Q: What does TASK give for monoclinic NbAlO4?
A: The calculated energy difference ΔEg between the smallest direct and fundamental band gaps in TASK is 0.20 eV.

Task: estimate the TASK result for ZnO (F-43m).
Answer: calculated energy difference ΔEg between the smallest direct and fundamental band gaps in TASK 0.00 eV

Q: What does TASK give for Ga4CdBaO8 (Imm2)?
A: The calculated energy difference ΔEg between the smallest direct and fundamental band gaps in TASK is 0.04 eV.

Task: estimate the TASK result for InGeTe3 (P-31m).
Answer: calculated energy difference ΔEg between the smallest direct and fundamental band gaps in TASK 0.23 eV

Q: What does TASK give for MgCu2GeSeS3 (Cm)?
A: The calculated energy difference ΔEg between the smallest direct and fundamental band gaps in TASK is 0.00 eV.

Task: estimate the TASK result for BeCN2 (I-4m2).
Answer: calculated energy difference ΔEg between the smallest direct and fundamental band gaps in TASK 0.55 eV

Q: What does TASK give for Ag3SbS4 (Pmn21)?
A: The calculated energy difference ΔEg between the smallest direct and fundamental band gaps in TASK is 0.00 eV.

Q: What does TASK give for GeSbS (P-1)?
A: The calculated energy difference ΔEg between the smallest direct and fundamental band gaps in TASK is 1.01 eV.

Task: estimate the TASK result for Zn2SrO3 (Cmc21).
Answer: calculated energy difference ΔEg between the smallest direct and fundamental band gaps in TASK 0.00 eV

Task: estimate the TASK result for In2GeTe (I-42d).
Answer: calculated energy difference ΔEg between the smallest direct and fundamental band gaps in TASK 0.00 eV

Task: estimate the TASK result for SbSe2 (C2/m).
Answer: calculated energy difference ΔEg between the smallest direct and fundamental band gaps in TASK 0.04 eV

Q: What does TASK give for KPd2O3 (R-3m)?
A: The calculated energy difference ΔEg between the smallest direct and fundamental band gaps in TASK is 0.28 eV.

Q: What does TASK give for BeZn4S5 (I-4m2)?
A: The calculated energy difference ΔEg between the smallest direct and fundamental band gaps in TASK is 0.00 eV.

Task: estimate the TASK result for layered NbLiO2.
Answer: calculated energy difference ΔEg between the smallest direct and fundamental band gaps in TASK 0.00 eV

Q: What does TASK give for LiH2PO3 (Pna21)?
A: The calculated energy difference ΔEg between the smallest direct and fundamental band gaps in TASK is 0.01 eV.

Task: estimate the TASK result for Sn2TiO6 (P42/mnm).
Answer: calculated energy difference ΔEg between the smallest direct and fundamental band gaps in TASK 0.00 eV